Simulation summary

* gaseous Sc(allyl)3⁻, doublet, anion of: tris(allyl)scandium: ωB97X-D3(BJ) Hirshfeld charge on the Sc atom 0.30 e, least positive Hirshfeld charge on one allyl ligand -0.48 e, most positive Hirshfeld charge on one allyl ligand -0.39 e, Hirshfeld spin population on the Sc atom 0.48, lowest Hirshfeld spin population on one allyl ligand 0.08, highest Hirshfeld spin population on one allyl ligand 0.26